formula, case, theory, remark, "segregation energy relative to the equivalent site in bulk TiSi2 (negative if bound), most stable site [eV]"
substitutional Co (on Si) at the (131) twin interface in Strukturbericht C54 TiSi2, "1.37 solute atoms nm⁻², cell setting with a shortest and c longest", RPBE, not checked against measurements, -1.29